Simulation summary

C<sub>13</sub>H<sub>12</sub>O<sub>6</sub> (space group P2<sub>1</sub>); r2SCAN+rVV10; mean Bader charge (C): 0.41 e; mean Bader charge (H): 0.12 e; mean Bader charge (O): -1.14 e
AgZr<sub>2</sub>S<sub>4</sub> (space group Fd-3m); r2SCAN; mean Bader charge (Ag): 0.49 e; mean Bader charge (Zr): 2.09 e; mean Bader charge (S): -1.17 e
C<sub>11</sub>H<sub>14</sub>O<sub>3</sub>S<sub>2</sub> (space group P2<sub>1</sub>); r2SCAN+rVV10; mean Bader charge (C): 0.02 e; mean Bader charge (H): 0.07 e; mean Bader charge (O): -1.32 e; mean Bader charge (S): 1.38 e
Sr<sub>2</sub>Pd<sub>2</sub>Al<sub>3</sub> (space group C2/m); r2SCAN; mean Bader charge (Sr): 1.30 e; mean Bader charge (Pd): -2.51 e; mean Bader charge (Al): 0.81 e
K<sub>8</sub>SnSb<sub>4</sub> (space group Fd-3m); r2SCAN+rVV10; mean Bader charge (K): 0.73 e; mean Bader charge (Sn): 0.21 e; mean Bader charge (Sb): -1.52 e
HfNiPd (space group Amm2); r2SCAN; mean Bader charge (Hf): 1.65 e; mean Bader charge (Ni): -0.63 e; mean Bader charge (Pd): -1.02 e
RhIr<sub>5</sub> (space group Cmmm); r2SCAN; mean Bader charge (Rh): 0.13 e; mean Bader charge (Ir): -0.03 e
Ba4Nb3O10 (space group I4/mmm); r2SCAN; mean Bader charge (Ba): 1.54 e; mean Bader charge (Nb): 2.46 e; mean Bader charge (O): -1.36 e
TiO (space group Cm); r2SCAN+U; mean Bader charge (Ti): 1.45 e; mean Bader charge (O): -1.45 e
SrNiPdP<sub>2</sub> (space group I-4m2); r2SCAN; mean Bader charge (Sr): 1.37 e; mean Bader charge (Ni): 0.11 e; mean Bader charge (Pd): -0.29 e; mean Bader charge (P): -0.60 e
CoRuZnGe (space group F-43m); r2SCAN; mean Bader charge (Co): 0.00 e; mean Bader charge (Ru): -0.60 e; mean Bader charge (Zn): 0.41 e; mean Bader charge (Ge): 0.18 e
HoIr<sub>2</sub> (space group Fd-3m); r2SCAN; mean Bader charge (Ho): 1.64 e; mean Bader charge (Ir): -0.82 e
Th<sub>2</sub>Al<sub>7</sub> (space group Pbam); r2SCAN; mean Bader charge (Th): 1.27 e; mean Bader charge (Al): -0.36 e
C<sub>7</sub>H<sub>11</sub>N<sub>3</sub>O<sub>4</sub> (space group P2<sub>1</sub>); r2SCAN+rVV10; mean Bader charge (C): 0.56 e; mean Bader charge (H): 0.11 e; mean Bader charge (O): -1.16 e; mean Bader charge (N): -0.16 e
NiGa2O4 (space group Imma); r2SCAN+U; mean Bader charge (Ni): 1.33 e; mean Bader charge (Ga): 1.99 e; mean Bader charge (O): -1.33 e
MgIrF<sub>6</sub> (space group P312); r2SCAN; mean Bader charge (Mg): 1.81 e; mean Bader charge (Ir): 2.21 e; mean Bader charge (F): -0.67 e
V<sub>2</sub>MoRu<sub>3</sub> (space group P4/mmm); r2SCAN; mean Bader charge (V): 1.13 e; mean Bader charge (Mo): 0.59 e; mean Bader charge (Ru): -0.95 e
HgV<sub>4</sub>O<sub>10</sub> (space group C2/m); r2SCAN+U; mean Bader charge (Hg): 0.72 e; mean Bader charge (V): 2.29 e; mean Bader charge (O): -0.99 e
Y<sub>3</sub>AlC (space group Pm-3m); r2SCAN; mean Bader charge (Y): 1.58 e; mean Bader charge (Al): -2.35 e; mean Bader charge (C): -2.39 e
Fe<sub>5</sub>RhIr<sub>6</sub> (space group Cmmm); r2SCAN; mean Bader charge (Fe): 0.79 e; mean Bader charge (Rh): -0.06 e; mean Bader charge (Ir): -0.65 e
KPbRhO4 (space group Imma); r2SCAN; mean Bader charge (K): 0.84 e; mean Bader charge (Pb): 1.76 e; mean Bader charge (Rh): 1.49 e; mean Bader charge (O): -1.02 e
LaMn<sub>2</sub>Al<sub>10</sub> (space group Cmcm); r2SCAN; mean Bader charge (La): 1.26 e; mean Bader charge (Mn): -1.46 e; mean Bader charge (Al): 0.17 e
RhPd3Ge4 (space group Pm); r2SCAN; mean Bader charge (Rh): -0.44 e; mean Bader charge (Pd): -0.36 e; mean Bader charge (Ge): 0.38 e
C4H12AuN (space group P4/nmm); r2SCAN+rVV10; mean Bader charge (N): -1.06 e; mean Bader charge (H): 0.07 e; mean Bader charge (Au): -0.69 e; mean Bader charge (C): 0.21 e